First-principles data

BaMnPBi (No. 139)
functional: DFT-PBEsol
crystal density: 6.856 g/cm3
mean NN distance: 2.832 angstrom
a-axis length: 4.284 angstrom
cell length c: 22.82 angstrom
average nearest-neighbor distance at the 4-coordinate Bi site: 3.029 angstrom

ZnSn₃O₄ (No. 107)
functional: HSEsol
calculated energy gap: 1.89 eV

Pt₂Ir₂GeSi₃ (No. 6)
functional: DFT-PBEsol
average volume per atom: 15.0 A^3/atom

SnSSe (P63mc)
functional: DFT-PBE
remark: doubtful: it includes the strain energy of another functional's geometry
heat of formation: -0.34 eV/atom

WMoSSe₃ (No. 156)
functional: GFN1-xTB (tight binding)
calculated energy gap: 0.85 eV

PbHgSSe (No. 160)
functional: DFT (LDA)
average volume per atom: 30.7 A^3/atom

Cu2MgSiO4 (P-3m1)
functional: SevenNet-l3i5 (machine-learned potential)
arithmetic mean of the Voigt and Reuss shear moduli: 39.94 GPa
E_Hill: 110.9 GPa
elastic constant C11: 208.6 GPa
elastic constant C12: 127.2 GPa
elastic constant C13: 122.5 GPa
elastic constant C33: 356.0 GPa

Hg₂SeTe (No. 160)
functional: PET-MAD-S 1.6+D3(BJ) (machine-learned potential)
arithmetic mean of the Voigt and Reuss shear moduli: 11.64 GPa
E_Hill: 32.06 GPa
elastic constant C11: 63.43 GPa
elastic constant C12: 34.08 GPa
elastic constant C13: 32.23 GPa
elastic constant C33: 68.32 GPa